DFT results

Sc₁₀Ga₃Sb₃ in Amm2, #38 by r²SCAN -> ΔE_f -0.81 eV/atom
Mo2O3 in R-3c by HSE06 -> calculated bandgap 0.39 eV
V₇Sn in I4/mmm, #139 by r²SCAN -> crystal elongation from the Wulff construction 1, flatness of the equilibrium crystal shape 1.21, Wulff area fraction of the main facet family 26 %, ⟨γ⟩_Wulff 2.11 J/m^2, formation energy at a particle size of 5 nm 0.177 eV/atom, particle sphericity from the Wulff construction 0.95
Pr₂GaAl₂Ge in Pmm2, #25 by r2SCAN+rVV10 -> compression modulus 76 GPa
AcH₂I in P-3m1, #164, N_H by r2SCAN+rVV10, against HSE06's band edges -> energy of the defect's acceptor level (E_VBM = 0) 2.51 eV, deepest defect level measured from the nearest band edge 1.01 eV
Co₂PdNb₄Se₁₂ in C2/m, #12 by r2SCAN+rVV10 -> compression modulus 41 GPa
ThCo in Cmcm, #63 by r²SCAN -> compression modulus 104 GPa
BaPd₂Zn₃ in Cmcm, #63 by r²SCAN -> net magnetic moment μ 0.00 μB per atom
LiCaN in Pnma, #62 by r2SCAN, harmonic -> frequency of the lowest-lying optic mode at the Brillouin-zone centre (r²SCAN, imaginary taken as negative) 131 cm⁻¹, largest vibrational wavenumber at the Brillouin-zone centre (r2SCAN, LO shift omitted) 627 cm⁻¹, r2SCAN minimum phonon frequency ω_min over cell-doubling modes (< 0 if imaginary) 79 cm⁻¹, r2SCAN most negative phonon frequency (0 if no imaginary modes) 0 cm⁻¹, maximum phonon frequency (r2SCAN) 640 cm⁻¹, mean vibrational frequency from the r²SCAN functional 339 cm⁻¹
KCu3Te2 in C2/m by r²SCAN -> net magnetic moment μ 0.00 μB per atom
BaTm₂ZnO₅ in Pnma, #62 by r²SCAN -> electronic contribution to the dielectric constant from r2SCAN 4.17
half-Heusler MnNiAs, double counting: fixed, kelvin: 600 by r2SCAN+DMFT at 600 K with a fixed double counting -> relative DMFT spectral weight of the magnetic ions at the poorer gap edge (taken as 0 for no gap or a gap set by a wide band) 0.00 %
Ag8Hg3Sn4ReSe16 in P1, (100) surface by r2SCAN+rVV10 -> surface energy 0.26 J/m^2
Al₃₂Ge₁₆SeS₁₅ in P-4, #81 by r2SCANh -> calculated bandgap 1.92 eV
NaInSn₂ in P2₁2₁2₁, #19, (001) face by r²SCAN -> ionization potential (IP) 3.89 eV
tetragonal spinel CuRh₂O₄, double counting: following, kelvin: 600 by r2SCAN+DMFT at 600 K with no U on the anions, paramagnetic -> DMFT gap in the paramagnetic phase 0.0 eV, max. local √⟨m_z²⟩ (DMFT) 1.20 μB
hexagonal Ni₃N, (0001) face by RPBE -> RPBE adsorption energy of H -0.76 eV
KV₃O₇ in Pmmn, #59, (001) face, on: cation by r2SCAN+U -> energy of adsorption of H₂O at a metal or metalloid ion site -0.60 eV, energy of adsorption of NH₃ at a metal or metalloid ion site -0.50 eV, relative energy of adsorption ΔE_ad(H₂O) − ΔE_ad(NH₃) at a surface metal or metalloid ion -0.10 eV
La₅Mo₂O₁₂ in C2/m, #12 by r²SCAN -> crystal elongation from the Wulff construction 1.29, flatness of the equilibrium crystal shape 1.22, Wulff area fraction of the main facet family 56 %, ⟨γ⟩_Wulff 0.896 J/m^2, formation energy at a particle size of 5 nm -3.146 eV/atom, particle sphericity from the Wulff construction 0.88
D0a Cu₃Al, (021) face by r²SCAN -> electron work function 4.71 eV
C₂S₂F₄ in Pbca, #61, Sb_S by the study of a defect (r2SCAN+rVV10, along one configuration coordinate) (remark: relaxed again to a volume 10% smaller than its try's) -> defect emission linewidth (FWHM) at room temperature 0.41 eV, Huang-Rhys factor of the defect 6.8
C49 TiSi₂ in Cmcm, #63, Mo at infinite dilution by r²SCAN -> solution energy of Mo -0.31 eV, Mo solution enthalpy at saturation 1.11 eV, Mo solute misfit volume ΔV -1.3 Å3
La₂Sn₂O₇ in C2/m, #12 by HSE06 -> calculated smallest valence-to-conduction band separation at the same k-point 4.70 eV; vs expt.: La2Sn2O7 (cubic, Fd-3m): optical gap = 3.93 eV (hydrothermal powder, 13 nm crystallites, from absorption edge, UV-vis diffuse reflectance)
double perovskite Ba₂MnMoO₆, (110) face by r²SCAN -> ionization potential (IP) 4.21 eV